DFT results

BeAs2O6 (C2) | HSE | computed least direct gap: 5.29 eV
Cs2YAcS4 (P2/m) | GGA-PBEsol | computed least direct gap: 2.18 eV
bismuth(III) telluride (Bi2Te3) (Immm) | r2SCAN+rVV10 | computed least direct gap: 0.06 eV [experiment: Bi2Te3 (R-3m): smallest direct gap = 0.18 eV]
MgBa2Cl6 (Fm-3m) | HSE | computed least direct gap: 5.55 eV